Relaxed structures from a DFT study of Ga on As's site next to Mg on Ga's site in GaAs (F-43m)

They can include metastable forms and reference structures, such as a clean host or a free molecule. Learned potentials proposed many of the starting structures, and made any amorphous part.

A periodic cell (As127Ga128Mg, charge -1), relaxed in HSE06:
256
Lattice="-11.3671 11.3671 11.3671 11.3671 -11.3671 11.3671 11.3671 11.3671 -11.3671" pbc="T T T"
Ga 11.366 8.524 -8.525
As 12.787 7.103 -7.104
As 9.943 9.941 -7.108
As 7.125 12.808 -7.108
Ga 11.365 5.683 -5.684
Ga 8.518 8.521 -5.684
Ga 5.71 11.392 -5.684
Ga 11.366 11.359 -5.693
As 7.091 4.268 -4.268
As 12.786 4.263 -4.264
As 18.467 4.258 -4.259
As 9.942 7.1 -4.262
As 7.106 9.946 -4.261
As 12.785 9.936 -4.271
As 4.266 12.791 -4.259
As 9.945 12.776 -4.276
As 7.103 15.629 -4.269
Ga 5.685 2.84 -2.84
Ga 11.368 2.841 -2.842
Ga 17.048 2.842 -2.843
Ga 8.519 5.676 -2.841
Ga 14.208 5.685 -2.844
Ga 5.684 8.519 -2.841
Ga 11.364 8.521 -2.843
Ga 2.841 11.392 -2.815
Ga 8.525 11.361 -2.844
Ga 5.682 14.21 -2.843
As 1.423 1.417 -1.418
As 7.108 1.416 -1.417
As 12.792 1.426 -1.427
As 18.478 1.424 -1.425
As 4.257 4.268 -1.434
As 9.943 4.254 -1.417
As 15.629 4.268 -1.422
As 7.108 7.101 -1.417
As 12.785 7.102 -1.42
As 4.264 9.946 -1.419
As 9.946 9.942 -1.42
As 1.417 12.808 -1.4
As 7.1 12.781 -1.425
As 4.256 15.629 -1.422
As 1.422 18.473 -1.42
Ga 0.004 -0.002 0.002
Ga 5.704 -0.014 0.013
Ga 11.415 -0.018 0.017
Ga 17.057 0.005 -0.005
Ga 2.849 2.84 -0.006
Ga 8.538 2.82 0.013
Ga 14.213 2.846 -0.004
Ga 5.684 5.676 -0.006
Ga 11.366 5.678 0
Ga 17.04 5.687 0.012
Ga 2.84 8.521 -0.007
Ga 8.527 8.521 0.002
Ga 14.199 8.525 0.008
Ga 5.681 11.361 0
Ga 11.364 11.366 -0.001
Ga 2.838 14.219 0.012
Ga 8.52 14.201 -0.005
Ga 5.678 17.046 -0.004
Ga -0.001 17.059 0.008
As 1.423 -1.423 1.423
As 7.132 -1.435 1.435
As 12.901 -1.398 1.397
As 18.471 -1.42 1.42
As -1.418 1.42 1.421
As 4.27 1.417 1.418
As 9.96 1.392 1.435
As 15.659 1.453 1.412
As 1.425 4.261 1.417
As 7.108 4.254 1.418
As 12.786 4.258 1.422
As -1.416 7.107 1.418
As 4.263 7.1 1.417
As 9.948 7.101 1.423
As 15.621 7.106 1.431
As 1.417 9.941 1.418
As 7.105 9.942 1.421
As -1.421 12.787 1.424
As 4.249 12.776 1.42
As 9.945 12.787 1.42
As 1.418 15.638 1.431
As 7.07 15.599 1.412
As -1.424 18.474 1.426
Ga 5.695 -2.847 2.846
Ga 17.039 -2.84 2.84
Ga 2.847 -0.001 2.84
Ga 14.255 0.03 2.83
Ga 19.893 0 2.839
Ga 0.004 2.843 2.839
Ga 5.683 2.841 2.843
Ga 11.372 2.829 2.847
Ga 17.069 2.86 2.84
Ga -2.834 5.692 2.841
Ga 2.841 5.683 2.84
Ga 8.525 5.678 2.841
Ga 14.204 5.68 2.845
Ga 0 8.524 2.841
Ga 5.682 8.52 2.839
Ga 11.367 8.525 2.842
Ga -2.84 11.365 2.846
Ga 2.832 11.359 2.841
Ga 8.524 11.366 2.839
Ga -0.003 14.21 2.846
Ga 5.664 14.189 2.84
Ga 2.845 17.054 2.845
Ga 8.542 -0.017 2.89
As 7.112 -4.267 4.266
As 18.463 -4.263 4.262
As 4.266 -1.423 4.261
As 15.67 -1.371 4.267
As 1.422 1.419 4.26
As 7.098 1.426 4.267
As 12.791 1.412 4.266
As -1.411 4.271 4.26
As 4.261 4.263 4.261
As 9.947 4.258 4.261
As 15.629 4.262 4.263
As -4.262 7.106 4.264
As 1.421 7.103 4.262
As 7.105 7.102 4.26
As 12.788 7.104 4.263
As -1.419 9.944 4.265
As 4.254 9.936 4.26
As 9.951 9.949 4.26
As -4.26 12.784 4.265
As 1.418 12.786 4.265
As 7.084 12.767 4.259
As -1.426 15.628 4.267
As 4.262 15.629 4.263
As 9.922 -1.397 4.376
Ga 13.031 -4.506 4.507
Ga 5.689 -5.683 5.683
Ga 11.264 -5.653 5.653
Ga 17.022 -5.677 5.676
Ga 2.845 -2.845 5.679
Ga 8.493 -2.83 5.73
Ga 14.181 -2.743 5.656
Ga 5.678 0.003 5.688
Ga 11.355 0.03 5.73
Ga 2.839 2.843 5.683
Ga 8.521 2.846 5.688
Ga 14.208 2.836 5.683
Ga -2.83 2.851 5.68
Ga 0.003 5.687 5.687
Ga 5.681 5.685 5.683
Ga 11.37 5.68 5.679
Ga 17.048 5.683 5.681
Ga -2.842 8.526 5.689
Ga 2.837 8.522 5.687
Ga 8.533 8.525 5.674
Ga -5.683 11.372 5.691
Ga -0.002 11.366 5.689
Ga 5.673 11.354 5.68
Ga -2.848 14.207 5.691
Ga 2.841 14.21 5.681
Ga 8.499 14.181 5.683
As 12.753 -7.089 7.089
As 4.262 -4.264 7.104
As 9.895 -4.267 7.145
As 15.617 -4.229 7.091
As 7.071 -1.413 7.134
As 12.792 -1.371 7.145
As 4.257 1.422 7.104
As 9.937 1.453 7.134
As 1.421 4.262 7.104
As 7.103 4.268 7.104
As 12.788 4.262 7.104
As -1.42 7.106 7.108
As 4.262 7.103 7.104
As 9.956 7.106 7.096
As -4.26 9.948 7.112
As 1.419 9.944 7.108
As 7.116 9.947 7.091
As -1.424 12.784 7.112
As 4.262 12.789 7.099
As 9.946 12.786 7.106
Ga 11.373 -8.525 8.525
Ga 14.201 -5.676 8.497
Ga 5.664 -2.841 8.544
Ga 11.365 -2.84 8.514
Ga 2.838 -0.013 8.515
Ga 8.52 0.005 8.532
Ga -0.002 2.822 8.506
Ga 5.682 2.842 8.523
Ga 11.365 2.86 8.544
Ga -2.846 5.679 8.52
Ga 2.841 5.684 8.531
Ga 8.537 5.687 8.515
Ga 14.206 5.683 8.523
Ga -5.685 8.523 8.525
Ga 0.004 8.52 8.537
Ga 5.702 8.526 8.507
Ga 11.371 8.527 8.524
Ga -8.518 11.372 8.526
Ga -2.829 11.354 8.546
Ga 2.845 11.37 8.52
Ga 8.531 11.366 8.523
Ga 8.499 -5.683 8.553
As 9.946 -7.106 9.948
As 12.787 -4.263 9.938
As 9.945 -1.42 9.946
As 1.417 1.4 9.926
As -1.43 4.232 9.912
As 4.266 4.258 9.942
As -4.269 7.099 9.94
As 7.125 7.107 9.926
As -7.097 9.948 9.95
As 9.949 9.945 9.947
As 4.292 9.954 9.913
As 7.084 -4.26 9.967
As 4.249 -1.42 9.958
As 7.1 1.424 9.953
As 9.945 4.275 9.958
As 1.424 7.1 9.954
As -1.408 9.932 9.974
Ga 2.841 2.814 11.341
Ga -0.013 5.636 11.335
Ga 5.71 5.684 11.341
Ga 2.888 8.537 11.335
Ga 8.53 -8.524 11.367
Ga 11.371 -5.683 11.36
Ga 8.524 -2.839 11.368
Ga 5.681 -0.001 11.373
Ga 11.364 0 11.368
Ga 8.525 2.843 11.372
Ga -8.521 8.526 11.367
Ga -2.826 8.476 11.383
Ga 8.526 8.528 11.366
As 1.424 4.221 12.737
As 4.303 7.1 12.737
As 7.115 -7.092 12.787
As 1.418 -1.418 12.793
As 7.104 -1.422 12.792
As 4.264 1.419 12.788
As 7.106 4.261 12.788
As -1.447 6.989 12.762
As -7.101 7.106 12.789
Ga 2.811 5.713 14.107
Mg -0.07 8.591 14.139
Ga 5.682 -2.84 14.213
Ga 2.84 0.006 14.213
Ga 5.683 2.842 14.215
Ga -0.003 2.853 14.206
Ga -2.874 5.636 14.196
Ga 8.518 5.684 14.213
As 4.263 -1.417 15.634
As 1.42 1.429 15.629
As -1.472 4.221 15.633
As 4.247 4.278 15.595
Ga 0.004 0.006 17.05
Ga 2.834 2.87 17.043
Ga 2.841 -2.84 17.051
As 4.261 -4.262 18.47
As 1.425 -1.417 18.473
As 4.256 1.434 18.466

A periodic cell (As127Ga128Mg, charge +3), relaxed in DD-r2SCAN (8.6% exact exchange):
256
Lattice="-11.3151 11.3151 11.3151 11.3151 -11.3151 11.3151 11.3151 11.3151 -11.3151" pbc="T T T"
Ga 11.309 11.311 -11.292
Ga 11.314 8.485 -8.481
Ga 8.484 11.315 -8.481
As 7.076 7.077 -7.077
As 12.729 7.072 -7.072
As 9.898 9.899 -7.073
As 7.071 12.73 -7.072
Ga 11.32 5.659 -5.658
Ga 8.489 8.49 -5.655
Ga 5.658 11.321 -5.658
Ga 5.681 5.682 -5.639
As 7.078 4.244 -4.242
As 18.379 4.249 -4.237
As 4.243 7.079 -4.242
As 9.9 7.07 -4.246
As 7.069 9.901 -4.246
As 4.248 18.38 -4.237
Ga 5.681 2.847 -2.804
Ga 11.32 2.828 -2.827
Ga 14.152 5.646 -2.84
Ga 2.846 5.682 -2.804
Ga 8.494 5.662 -2.823
Ga 5.661 8.495 -2.823
Ga 11.319 8.486 -2.846
Ga 2.827 11.321 -2.827
Ga 8.484 11.32 -2.846
Ga 5.644 14.153 -2.84
As 1.414 1.415 -1.386
As 7.076 1.409 -1.409
As 12.729 1.414 -1.414
As 18.38 1.42 -1.406
As 4.243 4.244 -1.406
As 9.9 4.24 -1.415
As 15.557 4.24 -1.414
As 1.408 7.077 -1.409
As 7.069 7.07 -1.416
As 12.717 7.058 -1.428
As 4.239 9.901 -1.416
As 9.887 9.888 -1.429
As 1.413 12.73 -1.414
As 7.057 12.718 -1.428
As 4.239 15.558 -1.414
As 1.419 18.382 -1.406
Ga 5.657 0.005 0.009
Ga 11.314 0.004 -0.001
Ga 16.968 -0.005 0.007
Ga 2.835 2.836 0.021
Ga 8.489 2.831 0.004
Ga 14.146 2.821 -0.002
Ga 19.802 2.825 0.008
Ga 11.319 5.639 0
Ga 0.003 5.658 0.009
Ga 5.661 5.662 0.009
Ga 2.83 8.49 0.004
Ga 8.48 8.481 -0.005
Ga 0.003 11.315 -0.001
Ga 5.638 11.321 0
Ga 2.82 14.147 -0.003
Ga -0.006 16.969 0.007
Ga 2.824 19.804 0.008
As 1.414 -1.416 1.422
As 7.071 -1.412 1.417
As 12.729 -1.407 1.413
As 18.386 -1.412 1.418
As -1.417 1.415 1.423
As 4.244 1.414 1.421
As 9.898 1.413 1.414
As 15.558 1.414 1.416
As 1.413 4.246 1.421
As 7.069 4.24 1.415
As 12.729 4.233 1.413
As -1.413 7.072 1.417
As 4.239 7.07 1.415
As 9.887 7.057 1.403
As 15.57 7.054 1.422
As 1.412 9.899 1.414
As 7.055 9.888 1.402
As 12.739 9.863 1.377
As -1.408 12.73 1.413
As 4.231 12.73 1.413
As 9.862 12.741 1.378
As 1.413 15.559 1.415
As 7.053 15.571 1.422
As -1.414 18.387 1.418
Ga 5.653 -2.822 2.825
Ga 11.309 -2.806 2.825
Ga 16.972 -2.82 2.834
Ga 2.828 0.001 2.832
Ga 8.484 0.004 2.829
Ga 14.143 0.003 2.83
Ga 0 2.829 2.832
Ga 5.658 2.828 2.835
Ga 11.314 2.82 2.829
Ga 16.974 2.824 2.828
Ga 8.484 5.639 2.835
Ga 14.148 5.631 2.824
Ga -2.823 5.654 2.825
Ga 2.827 5.659 2.835
Ga 11.315 8.405 2.831
Ga 0.003 8.485 2.829
Ga 5.638 8.485 2.835
Ga -2.807 11.31 2.824
Ga 2.819 11.315 2.829
Ga 8.404 11.316 2.83
Ga 0.002 14.145 2.83
Ga 5.63 14.149 2.824
Ga -2.821 16.974 2.834
Ga 2.822 16.975 2.828
As 7.065 -4.235 4.249
As 12.729 -4.215 4.244
As 4.243 -1.414 4.244
As 9.898 -1.407 4.244
As 15.56 -1.408 4.244
As 1.413 1.414 4.243
As 7.071 1.414 4.244
As 12.728 1.413 4.244
As -1.415 4.244 4.244
As 4.24 4.241 4.242
As 9.898 4.233 4.244
As 15.561 4.236 4.245
As -4.236 7.067 4.249
As 1.413 7.072 4.244
As 7.057 7.058 4.233
As -1.408 9.899 4.244
As 4.231 9.899 4.244
As -4.216 12.73 4.244
As 1.412 12.73 4.244
As -1.409 15.561 4.244
As 4.235 15.562 4.245
As 12.737 7.045 4.252
As 9.861 9.863 4.255
As 7.044 12.738 4.252
Ga -0.001 0 5.65
Ga 11.318 -5.61 5.653
Ga 2.831 -2.832 5.65
Ga 8.487 -2.821 5.654
Ga 14.15 -2.808 5.665
Ga 5.659 -0.001 5.653
Ga 11.315 0.003 5.659
Ga -2.833 2.832 5.65
Ga 2.826 2.827 5.654
Ga 8.482 2.821 5.661
Ga 14.141 2.825 5.656
Ga 5.645 5.646 5.668
Ga 11.308 5.631 5.663
Ga -0.003 5.66 5.653
Ga 16.972 5.653 5.653
Ga 8.41 8.411 5.735
Ga -2.822 8.488 5.654
Ga 2.82 8.483 5.661
Ga 14.145 8.452 5.661
Ga -5.611 11.319 5.653
Ga 0.002 11.316 5.659
Ga 5.629 11.31 5.663
Ga 2.824 14.142 5.657
Ga 8.451 14.146 5.661
Ga -2.809 14.151 5.666
Ga 5.652 16.973 5.653
Ga 11.205 11.208 5.857
As 12.69 -7.054 7.091
As 4.242 -4.244 7.069
As 9.896 -4.234 7.078
As 1.414 -1.416 7.062
As 7.074 -1.411 7.069
As 12.728 -1.408 7.075
As -1.417 1.415 7.062
As 4.246 1.416 7.065
As 9.9 1.415 7.073
As 15.555 1.413 7.07
As -4.245 4.243 7.069
As 1.415 4.247 7.066
As 7.071 4.24 7.072
As 12.73 4.236 7.076
As -1.412 7.075 7.069
As 4.239 7.072 7.073
As 9.907 7.054 7.085
As -4.235 9.897 7.078
As 1.413 9.901 7.073
As 7.052 9.908 7.085
As -7.055 12.692 7.091
As -1.409 12.729 7.075
As 4.235 12.731 7.076
As 1.412 15.556 7.071
Ga 11.318 -8.491 8.535
Ga 8.489 -5.658 8.486
Ga 5.672 -2.84 8.47
Ga 11.318 -2.82 8.488
Ga 2.833 -0.005 8.46
Ga 8.492 -0.005 8.483
Ga -0.007 2.834 8.46
Ga 5.657 2.824 8.482
Ga 11.312 2.824 8.489
Ga 8.474 5.642 8.502
Ga -2.841 5.673 8.471
Ga 2.823 5.658 8.482
Ga 14.138 5.653 8.487
Ga -5.659 8.49 8.486
Ga -0.006 8.493 8.484
Ga 5.64 8.476 8.502
Ga 11.294 8.467 8.519
Ga -8.493 11.319 8.535
Ga -2.821 11.32 8.488
Ga 2.822 11.313 8.489
Ga 8.465 11.295 8.52
Ga 5.651 14.139 8.487
As 9.896 -7.066 9.911
As 7.075 -4.245 9.9
As 4.255 -1.407 9.883
As 9.902 -1.412 9.902
As 1.422 1.423 9.874
As 7.079 1.42 9.895
As 4.248 4.249 9.894
As 9.903 4.24 9.904
As -1.408 4.256 9.883
As -4.246 7.076 9.9
As 1.419 7.079 9.896
As 7.069 7.071 9.905
As -7.067 9.897 9.91
As -1.413 9.904 9.902
As 4.239 9.904 9.905
As 9.898 9.9 9.915
Ga 2.905 -2.903 11.241
Ga -0.001 0.002 11.234
Ga -2.905 2.906 11.241
Ga 5.672 -5.674 11.305
Ga 8.498 -2.836 11.308
Ga 5.69 -0.02 11.295
Ga 2.83 2.831 11.281
Ga 8.493 2.825 11.318
Ga -5.675 5.673 11.305
Ga -0.021 5.69 11.296
Ga 5.656 5.657 11.319
Ga -2.837 8.499 11.308
Ga 2.824 8.494 11.318
Ga 8.478 8.479 11.328
As 7.074 -7.075 12.733
As 7.085 -1.415 12.729
As 4.272 1.449 12.704
As 7.08 4.249 12.727
As 1.447 4.271 12.706
As -7.076 7.075 12.733
As -1.417 7.086 12.729
As 4.248 7.081 12.727
Ga 3.029 -0.109 14.034
Ga -0.108 3.027 14.039
Ga 5.689 -2.849 14.125
Ga 5.705 2.824 14.148
Ga -2.85 5.691 14.124
Ga 2.823 5.705 14.148
Mg 0.307 0.307 14.452
As 4.26 4.261 15.521
As 4.271 -1.439 15.593
As -1.441 4.273 15.593
Ga 3.049 3.05 17.195
As 1.447 -1.438 18.416
As -1.441 1.449 18.417

A periodic cell (As127Ga128Mg, net moment 1 μB), relaxed in DD-r2SCAN (8.6% exact exchange):
256
Lattice="-11.3151 11.3151 11.3151 11.3151 -11.3151 11.3151 11.3151 11.3151 -11.3151" pbc="T T T"
Mg 11.244 11.24 -11.239
Ga 11.355 8.496 -8.495
Ga 8.5 11.355 -8.493
As 7.077 7.076 -7.075
As 12.734 7.063 -7.062
As 9.913 9.911 -7.093
As 7.066 12.733 -7.063
Ga 5.661 5.66 -5.659
Ga 11.314 5.654 -5.653
Ga 8.497 8.496 -5.673
Ga 5.656 11.316 -5.654
Ga 5.658 16.967 -5.658
Ga 8.481 14.146 -5.647
As 7.059 4.239 -4.238
As 12.727 4.24 -4.239
As 4.243 7.069 -4.242
As 9.897 7.073 -4.248
As 15.559 7.068 -4.237
As 7.076 9.9 -4.249
As 12.728 9.899 -4.244
As 4.241 12.729 -4.241
As 7.068 15.558 -4.235
Ga 5.641 2.821 -2.82
Ga 11.313 2.827 -2.826
Ga 16.973 2.825 -2.824
Ga 2.839 5.658 -2.811
Ga 8.482 5.657 -2.832
Ga 14.142 5.654 -2.826
Ga 5.661 8.488 -2.832
Ga 11.313 8.484 -2.831
Ga 2.828 11.317 -2.827
Ga 8.486 11.314 -2.831
Ga 5.654 14.143 -2.825
Ga 2.826 16.972 -2.827
Ga 1.707 1.658 -1.657
As 7.066 1.414 -1.413
As 12.728 1.412 -1.411
As 18.392 1.415 -1.414
As 4.239 4.241 -1.386
As 9.896 4.243 -1.417
As 15.557 4.242 -1.414
As 1.416 7.075 -1.41
As 7.074 7.076 -1.416
As 12.727 7.071 -1.416
As 4.244 9.901 -1.417
As 9.902 9.901 -1.417
As 1.414 12.731 -1.413
As 7.073 12.728 -1.415
As 4.243 15.556 -1.413
As 1.416 18.389 -1.417
Ga 5.635 0.008 -0.007
Ga 11.313 -0.002 0.003
Ga 16.98 0 0.001
Ga 8.482 2.829 -0.001
Ga 14.146 2.822 -0.002
Ga 19.763 2.857 0.026
Ga 0.004 5.672 0.015
Ga 5.666 5.669 0.009
Ga 11.313 5.654 -0.004
Ga 16.954 5.671 0.001
Ga 2.831 8.491 0.002
Ga 8.489 8.489 -0.001
Ga 14.136 8.49 -0.002
Ga 0.001 11.318 0.002
Ga 5.657 11.316 -0.002
Ga 2.826 14.147 0.002
Ga 0.003 16.978 -0.001
Ga 5.673 16.955 0.002
Ga 2.783 2.882 0.11
As 1.526 -1.446 1.447
As 7.058 -1.41 1.411
As 12.731 -1.416 1.417
As 18.414 -1.403 1.404
As 4.25 1.424 1.441
As 9.896 1.41 1.411
As 15.561 1.412 1.415
As -1.438 1.523 1.448
As 7.073 4.243 1.417
As 12.726 4.232 1.404
As 18.355 4.272 1.425
As -1.421 7.08 1.422
As 4.245 7.08 1.42
As 9.899 7.07 1.41
As 15.546 7.08 1.414
As 1.411 9.902 1.413
As 7.072 9.902 1.411
As -1.414 12.732 1.415
As 4.24 12.728 1.412
As 1.413 15.56 1.416
As -1.402 18.408 1.405
As 4.27 18.356 1.422
As 1.402 4.309 1.492
Ga 5.659 -2.832 2.832
Ga 11.313 -2.828 2.829
Ga 16.991 -2.818 2.819
Ga 8.479 -0.001 2.826
Ga 14.147 -0.002 2.83
Ga 5.667 2.835 2.844
Ga 11.314 2.818 2.821
Ga 16.968 2.829 2.835
Ga 14.142 5.641 2.813
Ga -2.834 5.663 2.837
Ga 8.487 5.657 2.827
Ga -0.001 8.493 2.835
Ga 5.659 8.492 2.829
Ga 11.314 8.481 2.823
Ga -2.826 11.317 2.827
Ga 2.821 11.318 2.826
Ga 8.486 11.313 2.824
Ga -0.002 14.147 2.831
Ga 5.653 14.143 2.824
Ga -2.818 16.989 2.82
Ga 2.831 16.968 2.833
Ga 2.864 -0.011 2.863
Ga -0.02 2.871 2.875
Ga 2.836 5.701 2.872
As 7.077 -4.246 4.247
As 12.735 -4.244 4.245
As 9.899 -1.413 4.242
As 15.566 -1.416 4.24
As 1.416 1.418 4.242
As 12.73 1.412 4.242
As 9.898 4.228 4.231
As 15.553 4.241 4.244
As 12.724 7.044 4.217
As -4.247 7.077 4.248
As 7.068 7.068 4.238
As -1.416 9.906 4.246
As 4.231 9.902 4.236
As 9.894 9.894 4.236
As -4.241 12.732 4.239
As 1.412 12.732 4.245
As 7.063 12.723 4.234
As -1.418 15.564 4.243
As 4.244 15.553 4.247
As 4.27 -1.421 4.275
As 7.078 1.412 4.253
As 4.245 4.248 4.253
As -1.426 4.275 4.284
As 1.409 7.099 4.272
Ga 11.314 5.634 5.638
Ga 14.151 8.444 5.615
Ga -5.649 11.307 5.647
Ga 5.639 11.315 5.645
Ga 11.319 11.301 5.644
Ga 8.469 14.15 5.638
Ga 5.656 -5.657 5.658
Ga 11.306 -5.651 5.652
Ga 2.831 -2.833 5.663
Ga 8.488 -2.826 5.657
Ga 14.15 -2.827 5.658
Ga 0.003 0.002 5.653
Ga 5.673 -0.001 5.676
Ga 11.315 0.001 5.657
Ga 2.826 2.828 5.659
Ga 8.49 2.826 5.662
Ga 14.142 2.827 5.659
Ga -0.001 5.677 5.682
Ga 5.658 5.659 5.664
Ga -2.828 8.489 5.659
Ga 2.827 8.503 5.675
Ga 8.481 8.479 5.653
Ga -0.002 11.319 5.661
Ga -2.834 14.148 5.658
Ga 2.827 14.142 5.662
As 9.889 7.032 7.04
As 12.717 9.824 7.007
As 7.04 9.891 7.044
As 9.871 12.706 7.046
As 7.072 -7.073 7.074
As 12.738 -7.08 7.081
As 9.904 -4.24 7.076
As 7.084 -1.416 7.085
As 12.732 -1.413 7.07
As -1.414 1.413 7.072
As 4.243 1.414 7.075
As 9.904 1.414 7.076
As 1.414 4.244 7.076
As 7.068 4.236 7.073
As 12.729 4.24 7.071
As -1.417 7.085 7.088
As 4.238 7.072 7.075
As 15.56 7.063 7.068
As -4.242 9.899 7.073
As 1.411 9.912 7.084
As -7.076 12.702 7.075
As -1.419 12.733 7.073
As 4.242 12.73 7.074
Ga 11.196 -8.437 8.438
Ga 11.295 8.441 8.445
Ga 8.469 -5.637 8.481
Ga 5.653 -2.823 8.488
Ga 11.321 -2.824 8.489
Ga 2.826 -0.001 8.484
Ga 8.493 0.002 8.495
Ga 0 2.827 8.485
Ga 5.654 2.826 8.488
Ga 11.315 2.831 8.489
Ga 8.481 5.648 8.484
Ga -2.825 5.654 8.489
Ga 2.827 5.657 8.489
Ga -5.648 8.472 8.481
Ga -0.001 8.495 8.497
Ga 5.653 8.481 8.487
Ga -2.833 11.317 8.487
Ga 2.831 11.318 8.494
Ga 8.448 11.29 8.459
As 9.877 9.867 9.793
As 9.87 -7.045 9.925
As 7.063 -4.233 9.908
As 4.24 -1.411 9.903
As 9.905 -1.414 9.904
As 1.414 1.414 9.9
As 7.073 1.416 9.903
As -1.411 4.24 9.902
As 4.241 4.242 9.902
As 9.901 4.244 9.903
As -4.237 7.063 9.904
As 1.415 7.074 9.904
As 7.066 7.064 9.898
As -7.065 9.874 9.892
As -1.419 9.905 9.906
As 4.246 9.901 9.904
Ga 8.486 -2.823 11.318
Ga 0.001 -0.001 11.313
Ga 5.657 0.003 11.315
Ga -2.822 2.821 11.313
Ga 2.828 2.828 11.314
Ga 8.486 2.832 11.317
Ga 0 5.659 11.315
Ga 5.656 5.655 11.315
Ga -8.451 8.453 11.326
Ga -2.836 8.49 11.316
Ga 2.832 8.486 11.317
Ga 8.5 8.494 11.276
As 1.411 -1.413 12.729
As 7.071 -1.41 12.729
As -1.41 1.411 12.73
As 4.244 1.418 12.73
As -4.231 4.23 12.732
As 1.417 4.246 12.729
As 7.076 4.25 12.731
As -1.416 7.074 12.729
As 4.251 7.076 12.732
Ga 5.659 -2.828 14.139
Ga 2.831 -0.002 14.14
Ga 0.006 2.827 14.14
Ga 5.661 2.833 14.143
Ga -2.827 5.659 14.142
Ga 2.835 5.658 14.143
As 4.245 -1.419 15.551
As 1.416 1.411 15.556
As -1.411 4.24 15.556
As 4.243 4.242 15.562
Ga 2.839 2.811 16.973
Ga 2.783 -0.109 19.749
